Computed values

compound	symmetry	case	method	remark	result
NbRh	P4/mmm, No. 123	-	r2SCAN	-	density of states within about 0.4 eV of the Fermi energy 0.815 states/eV per atom
TiIr2Al8	Immm	-	BEEF-vdW	doubtful: the average over energy may be far from the value at the Fermi level itself, and can even change the other way	density of states within about 0.4 eV of the Fermi energy 0.354 states/eV per atom
Co2AuSn	Pmmm, No. 47	Fe-on-Co substitution (site 1 of 2), under +1% of biaxial strain in the (100) plane ({110} on the underlying tetragonal axes), 1 in 16	r2SCAN	doubtful: the cells may differ in a second way, such as a distortion that only some of them made, so their differences needn't come from the stated change	density of states within about 0.4 eV of the Fermi energy 0.596 states/eV per atom; spin polarisation near the Fermi level -45.31 %; net spin magnetic moment per cell 26.66 Bohr magnetons; highest spin magnetic moment among all atomic sites 3.075 Bohr magnetons
BaZnSn2	C2/c, No. 15	Ag-on-Zn substitution, 1 in 8	PBEsol	-	density of states within about 0.4 eV of the Fermi energy 0.316 states/eV per atom
Pt3Al	P4/mbm, No. 127	Si-on-Pt substitution (site 3 of 3), 1 in 24	r2SCAN	-	density of states within about 0.4 eV of the Fermi energy 0.390 states/eV per atom
WSnS2Se2	-	Te-on-Se substitution (2-fold site) in a sheet, 25% Te	LDA	-	density of states within about 0.4 eV of the Fermi energy 0.428 states/eV per atom
FeAl5	P21/m	neutral Fe interstitial, 36-atom cell	r2SCAN	-	density of states within about 0.4 eV of the Fermi energy 0.385 states/eV per atom
AuCuInSn3	P3m1, No. 156	Bi-on-Sn substitution (site 4 of 6), 1 in 18	r²SCAN+SOC	-	density of states within about 0.4 eV of the Fermi energy 0.369 states/eV per atom
U2Cu2As3O	P4/nmm	-	PBEsol	-	density of states within about 0.4 eV of the Fermi energy 1.361 states/eV per atom; spin polarisation near the Fermi level 81.43 %; highest spin magnetic moment among all atomic sites 1.743 Bohr magnetons
MgRh6Si4	P-6m2, No. 187	neutral Rh vacancy (5-fold site), 33-atom cell	v2-sregTM	-	density of states within about 0.4 eV of the Fermi energy 0.373 states/eV per atom
Ge7Si4C3	R3m	neutral Si vacancy (site 4 of 4), 42-atom cell	GFN1-xTB (tight binding)	-	density of states within about 0.4 eV of the Fermi energy 0.141 states/eV per atom
L12 TiAl3	-	Pb-on-Al substitution, 1 in 24	HSE06	-	density of states within about 0.4 eV of the Fermi energy 0.460 states/eV per atom